First-principles data

Task: estimate the r2SCAN result for the (001) surface of Si (hydrogen-terminated film, 16.3 Å thick) (remark: doubtful: it includes the strain energy of another functional's geometry).
Answer: γ (relative to bulk and molecular H₂) 0.527 J/m2